Simulation summary

- LaAuAl (Pnma), r2SCAN structure, axes b < c < a: LAK + Boltzmann transport with a constant mean free path (remark: not checked against measurements) transverse orbital magnetoresistance Δρ/ρ at Bλ = 100 T nm (averaged over three axes) 3.1 %, transverse orbital magnetoresistance Δρ/ρ at Bλ = 1000 T nm (averaged over three axes) 67 %, ordinary (orbital) longitudinal magnetoresistance averaged over three axes at a field–mean-free-path product of 100 T nm 1.4 %, ordinary (orbital) longitudinal magnetoresistance averaged over three axes at a field–mean-free-path product of 1000 T nm 28 %